Calculated properties

crystal, symmetry, system, functional, remark, result
SrAuGe2, Cmcm, -, GGA-PBEsol, -, mean atomic volume 22.6 Å³ per atom
C₄Cl₆, C2/m, at 6 GPa, HSE06+D3, doubtful: two programs disagree under rVV10, effective mass of electrons 0.97 m_0
TiMoIr2Co4, Cmmm, -, SevenNet-l3i5 (machine-learned potential), without LO-TO splitting, maximum zone-center phonon frequency (no LO-TO splitting) 240 cm-1
Co3Pd5, P4/mmm, "+3% biaxial strain in the (001) plane, other dimensions held", HSE, -, density of states within about 0.2 eV of the Fermi energy 0.322 states/eV per atom; spin polarization near the Fermi level -38.19 %; largest single-site spin moment (m_max) 2.495 μB